Task: estimate the rev-vdW-DF2 result for the band of the symmetric C-H stretch of CH2 bonded to C and N (2 modes per cell) at the reacting site after the step O-H* + Hf(NEtMe)4 → O-Hf(NEtMe)3* + HNEtMe on dimerized Ge(100)-(2×1) slab with one Ge–OH and one Ge–H bond per dimer (all Ge–OH on the same side of the row) (A_cell = 1.3 nm²) (remark: the product may have lower forms).
Answer: intensity-weighted mean harmonic frequency 2837 1/cm

Task: estimate the r²SCAN+rVV10 result for the band of the N-C stretch of CH3 bonded to N (mixed with the N-C stretch of CH2 bonded to C and N; skeletal bend at Hf bonded to three N and O; the higher in wavenumber of 2 such; 2 modes per cell) at the reacting site after the step O-H* + Hf(NEtMe)4 → O-Hf(NEtMe)3* + HNEtMe on dimerized Si(100)-(2×1) slab with one Si–OH and one Si–H bond per dimer (all Si–OH on the same side of the row) (A_cell = 1.2 nm²) (remark: the product may have lower forms).
Answer: intensity-weighted mean harmonic frequency 1162 1/cm

Q: What does r²SCAN+rVV10 give for the band of the N-C stretch of CH2 bonded to C and N (mixed with the rock of CH3 bonded to C; C-C stretch of CH3 bonded to C; one mode per cell) at the reacting site after the step O-H* + Hf(NEtMe)4 → O-Hf(NEtMe)3* + HNEtMe on a-SiO₂ with 4.1 surface OH sites per nm² (A_cell = 1.5 nm²) (remark: such values missed their lab check in r2SCAN+rVV10; one small patch, and a learned potential made the glass; the product may have lower forms)?
A: The harmonic frequency is 885 1/cm and the harmonic wavenumber after deuteration (H → D) is 740 1/cm.

Q: What does RPBE at r²SCAN's lattice give for Ca on Al's site next to interstitial H in α-Al2O3 (R-3c) (charge 0, C1 symmetry, local vibrational mode: the 2nd highest of 2, a bend or wag of H across its bond to O)?
A: The harmonic vibrational frequency is 1186 1/cm.

Task: estimate the r2SCAN result for a substitutional Ca impurity at the Hf site adjacent to a H interstitial in monoclinic hafnium oxide (charge -1, C1 symmetry, local vibrational mode: the 2nd highest of 3, a bend or wag of H across its bond to O).
Answer: harmonic vibrational frequency 1255 1/cm and ω_harm (defect H → D) 903 1/cm

Task: estimate the rev-vdW-DF2 result for the band of the scissor of NH2 bonded to Si (2 modes per cell) at the reacting site before the step N-H* + SiH3(NiPr2) → N-SiH3* + HNiPr2 on β-Si3N4(0001) with 6.0 NH2 and 6.0 NH per nm² (1.5 nm² cell) (remark: such values missed their lab check in r2SCAN+rVV10).
Answer: intensity-weighted mean harmonic frequency 1479 1/cm

Task: estimate the ωB97X-D3(BJ) result for gaseous GaH(OH)⁻ (singlet, anion of: hydrido(hydroxo)gallium).
Answer: harmonic vibrational wavenumber (mode 1 of 6, in increasing order) 502 1/cm, harmonic vibrational wavenumber (mode 2 of 6, in increasing order) 506 1/cm, harmonic vibrational wavenumber (mode 3 of 6, in increasing order) 569 1/cm, harmonic vibrational wavenumber (mode 4 of 6, in increasing order) 802 1/cm, harmonic vibrational wavenumber (mode 5 of 6, in increasing order) 1205 1/cm and harmonic vibrational wavenumber (mode 6 of 6, in increasing order) 3897 1/cm

Q: What does r²SCAN+rVV10 give for the band of the antisymmetric C-H stretch of CH3 bonded to Si (6 modes per cell) at the reacting site after the step Si-H* + SiMe3(NMe2) → Si-SiMe3* + HNMe2 on Si0.5Ge0.5(100)-(2×1), with one H on each dimer atom (1.2 nm² cell) (remark: one random arrangement of the alloy; the product may have lower forms)?
A: The intensity-weighted mean harmonic frequency is 3093 1/cm, the Morse-corrected vibrational frequency is 2964 1/cm and the harmonic wavenumber after deuteration (H → D) is 2287 1/cm.

Task: estimate the RPBE at r²SCAN's lattice result for a substitutional P impurity at the Si site adjacent to a H interstitial in sinoite (disilicon dinitride oxide) (charge 0, C1 symmetry, local vibrational mode: the 3rd highest of 4, a bend or wag of H across its bond to P) (remark: may lie within the host's longitudinal optical band).
Answer: harmonic vibrational frequency 1239 1/cm

Task: estimate the ωB97X-D3(BJ) result for gaseous BH2Br (name: bromoborane).
Answer: harmonic vibrational wavenumber (mode 1 of 6, in increasing order) 707 1/cm, harmonic vibrational wavenumber (mode 2 of 6, in increasing order) 823 1/cm, harmonic vibrational wavenumber (mode 3 of 6, in increasing order) 982 1/cm, harmonic vibrational wavenumber (mode 4 of 6, in increasing order) 1214 1/cm, harmonic vibrational wavenumber (mode 5 of 6, in increasing order) 2636 1/cm and harmonic vibrational wavenumber (mode 6 of 6, in increasing order) 2755 1/cm

Task: estimate the RPBE at r²SCAN's lattice result for a substitutional Ti impurity at the Si site adjacent to interstitial C in 4H-silicon carbide (4H polytype, charge +2, Cs symmetry, local vibrational mode: the highest of 2, mainly a stretch of C-C).
Answer: harmonic vibrational frequency 1643 1/cm

Task: estimate the PBEsol at r²SCAN's lattice result for a Ga vacancy adjacent to a H interstitial in gallium nitride (GaN) (charge -2, Cs symmetry, local vibrational mode: the 3rd highest of 4, a bend or wag of H across its bond to N).
Answer: harmonic vibrational frequency 998 1/cm